Calculated properties

When SrAu2Al [R-3m] is calculated with GGA-PBEsol, the energy of formation is -0.63 eV per atom.

When Pb2CdSn3Te6 [C2/m] is calculated with GGA-PBEsol, the energy of formation is -0.30 eV per atom.

We ran r2SCAN+SOC on SrCaI4 [Cmmm] and found that its energy of formation is -2.02 eV per atom.

When ordered CaAuAs0.5Sb0.5 [P3m1] is calculated with HSE, the energy of formation is -0.90 eV per atom.

When ordered Ta0.5Nb0.5WP2 [P-6m2] is calculated with r2SCAN+SOC, the energy of formation is -0.72 eV per atom.

When NaSi [P3m1] is calculated with r2SCAN+D4, the energy of formation is 0.02 eV per atom.

When SrZn2 [I4_1/amd] is calculated with MS1, the energy of formation is -0.22 eV per atom.

When MoTa2W3 [Cmm2] is calculated with GGA-PBEsol, the energy of formation is -0.04 eV per atom.

When CaNi2Si [P63/mmc] is calculated with AM05, the energy of formation is -0.53 eV per atom.

When Rb2CdF2Cl2 [I4/mmm] is calculated with BEEF-vdW, the energy of formation is -2.25 eV per atom.

When NbV5N3 [Cm] is calculated with r²SCAN, the energy of formation is -1.05 eV per atom.

We ran DFT-LDA on BaCF [C2/m] (remark: doubtful: it includes the strain energy of another functional's geometry) and found that its energy of formation is -1.92 eV per atom.

When Nb3Zn2 [I4/mmm] is calculated with MACE-MPA-0 (machine-learned potential), the energy of formation is 0.02 eV per atom.

We ran AM05 on HfV2C3 [P-3m1] and found that its energy of formation is -0.58 eV per atom.

When Sr3BAsO3 [P63/mmc] is calculated with SevenNet-l3i5 (machine-learned potential), the energy of formation is -2.36 eV per atom.

We ran MS-B86bl on YAlF6 [Fm-3m] and found that its energy of formation is -3.72 eV per atom.